Computed values

[TASK] interstitial hydrogen near the interface between GeO2 and Ge(110), 4.8 Å into the amorphous GeO2 from interface 2, bonded to 1 O at charge +1, bonded to 1 O at charge -1 (remark: one site in one model; one charge is only metastable; the H stays a proton, with its electrons on the stack's own atoms; its depth differs with its charge; the same calculation in HSE06 missed its lab check): transition level above valence band of Ge (+1/0) = 1.06 eV, transition level above valence band of Ge (+1/-1) = 0.77 eV